Co2La6Rh [P-31m], (10-10) slab, 12.1 Å film by HSEsol (remark: doubtful: it includes the strain energy of another functional's geometry) -> surface energy 0.99 J/m2
Co4TaZr [F-43m], neutral vacancy on the Co sublattice (V_Co), 24-atom cell by PBEsol+DMFT -> largest lasting moment of a d shell in the paramagnet 0.330 μB, largest instantaneous moment of a d shell 1.516 μB
La2Si2O7 [P1], S substituting for O (site 1 of 14), 1 in 28 by PBEsol (remark: doubtful: the cell isn't fully relaxed) -> computed widest gap near the Fermi level 4.002 eV, computed gap between filled and empty levels 4.002 eV
Nb7Ta [I4/mmm] by r2SCAN -> lattice constant a 4.667 Å, lattice constant c 13.23 Å
NiSe6V2 [C2/m] by rVV10 -> density of states within about 0.2 eV of the Fermi level 0.339 states/eV per atom
CaPdAgSi2 [I-4m2], (100) surface, 8.4 Å film by rMS-RPBEl -> work function 3.78 eV
AsKRb2 [P6_3/mmc], neutral F in an interstitial position (F_i), 32-atom cell by HSE06 -> computed widest gap near the Fermi level 0.683 eV, computed gap between filled and empty levels 0.000 eV
SbTe2Ti2 [R-3m], free-standing 2D crystal, 1 layer by r2SCAN+D3(BJ) -> cleavage energy 0.47 J/m2